DFT results

Task: estimate the r2SCAN result for ordered Ir2Si0.75Ge0.25 [Pm, no. 6].
Answer: mean distance from Si to its 7 nearest neighbours 2.480 Å and mean distance from Ge to its 7 nearest neighbours 2.522 Å